Simulation summary

Crystal  Symmetry  System  Method  Remark  Result
orthorhombic GaSF  Pnnm  P incorporated on the S sublattice, 1 in 8  DFT-LDA  doubtful  calculated widest band gap in the vicinity of the Fermi level 1.532 eV
Mg3Al2GeO8  Cm  neutral O vacancy (site 6 of 8), 28-atom cell  evGW0@r²SCAN  -  calculated HOMO-LUMO gap 2.887 eV
tetragonal Ti₂Pd₉Ge  P4/mmm  Au incorporated on the Pd sublattice (site 3 of 4), 1 in 36  r²SCAN  -  density of states within about 0.4 eV of the Fermi energy 0.371 states/eV per atom
monoclinic AgBO₂ (silver metaborate)  C2/c  (001) face, 9.5 Å film  HSE12  -  E_vac − E_CBM 3.6 eV
cubic Cs₂MnZnF₆  Fm3̄m  Al incorporated on the Zn sublattice, 1 in 4  PBEsol+DMFT  -  largest lasting magnetic moment of any d shell in the paramagnetic regime 4.928 μB; max. instantaneous d moment 4.935 μB
rhombohedral Mn₃N₂ (manganese(II) nitride)  R3̄c  (0001) face, 9.1 Å film  MS-B86bl  -  calculated VBM–CBM gap 0.0 eV
MgZrRh  Pnma  -  DFT-LDA  doubtful: it includes the strain energy of another functional's geometry  formation energy -0.5 eV atom⁻¹
rhombohedral Pb₄S₃Se  R3̄m  neutral antisite Se on the S sublattice (site 2 of 2), 32-atom cell  r²SCAN+rVV10  -  calculated widest band gap in the vicinity of the Fermi level 0.547 eV; calculated HOMO-LUMO gap 0.547 eV
rhombohedral La₆Rh₂CoAu  R3  Pd incorporated on the Rh sublattice (next to 1 Au and 6 La), 1 in 8  r²SCAN+SOC  doubtful: it includes the strain energy of another functional's geometry  ΔE_sub 0.1 eV
monoclinic Sc₄Cu₄Hf₄AsS₁₅  Pm  -  HSE  -  calculated widest band gap in the vicinity of the Fermi level 0.490 eV; calculated HOMO-LUMO gap 0.000 eV
TaTi2O6  P-31m  (11-20) surface, 5.0 Å film  HSE  -  E_vac − E_CBM 4.0 eV
tetragonal ZrTa₂Nb₃ (110)  P4/mmm  4.7 Å film  r²SCAN+SOC  -  work function 4.4 eV
ZrNiGa  P-62m  -  HSE  -  calculated VBM–CBM gap 0.0 eV
monoclinic CaSc₂Zn₉ (100)  C2/m  4.3 Å film  r²SCAN  -  density of states within about 0.2 eV of the Fermi energy 0.822 states/eV per atom
YHSe₂  -  neutral Y vacancy defect in a sheet, 32-atom cell  GGA-PBEsol  doubtful  E_vac − E_CBM 4.8 eV
In3GaSb4  I-42m  B substituting for Ga, 1 in 4  GGA-PBEsol  -  calculated HOMO-LUMO gap 0.000 eV
GdPt2In  -  (10-10) film, about 8 Å thick, with Y for the outermost Gd  r²SCAN  -  work function 3.9 eV
monoclinic Pt₃TeS₂Se₃  Cm  sheet, 1 layer  HSE06+D3(BJ)  doubtful: it includes the strain energy of another functional's geometry  formation energy -0.3 eV atom⁻¹
L21 NbRu₂Al  -  Zn incorporated on the Ru sublattice, 1 in 16  r²SCAN+rVV10  -  ΔE_sub 1.8 eV
orthorhombic FeNi₅ (010)  Cmmm  20.8 Å film  DFT-LDA  -  net spin moment 1.0 μB per atom
tetragonal BaCaPb  P4/nmm  -  rev-vdW-DF2  -  softest optical mode frequency at q = 0 (negative if unstable) 41.58 1/cm
Fe2Ni3  C2/m  -  GGA-PBEsol  -  aggregate compressional wave velocity VP 6.185 km s⁻¹; transverse acoustic velocity vT in polycrystalline form 3.260 km s⁻¹; Debye temperature ΘD from the average sound velocity 492.1 K
hexagonal Be₂Ru (101̄0)  P6₃/mmc  7.5 Å film  HSE03  -  work function 4.4 eV
rhombohedral BaMgAuAg (112̄0)  R3m  4.7 Å film  PET-MAD-S 1.6 (machine-learned potential)  -  γ_surf 0.7 J/m²